At the rev-vdW-DF2 level, the reaction Ru(cyclo[C(CH(CH2)(CH3))CHCHC(CH3)CHCH])* → Ru* + cyclo[C(CH(CH2)(CH3))CHCHC(CH3)CHCH]* on Ru(10-15) (remark: this method puts whole depositions too far uphill) shows a reaction energy with each species adsorbed separately of 0.18 eV.